At the r2SCAN level, C in No. 227 (compression ∥ [100], all other σ_ij = 0) shows a length of the most stretched C–C bond at 10% compressive strain of 1.509 Å, a length of the most stretched C–C bond at 12% compressive strain of 1.505 Å, a length of the most stretched C–C bond at 14% compressive strain of 1.502 Å, a length of the most stretched C–C bond at 16% compressive strain of 1.500 Å, a length of the most stretched C–C bond at 18% compressive strain of 1.500 Å and a length of the most stretched C–C bond at 20% compressive strain of 1.502 Å.